cubic C (space group Fd-3m) by N12 → static relative permittivity 6.5; vs experimental value: static permittivity 5.7 (cubic)
CsNaLiTaS4 (space group I-4), at 1 GPa by PBEsol → static relative permittivity 7.9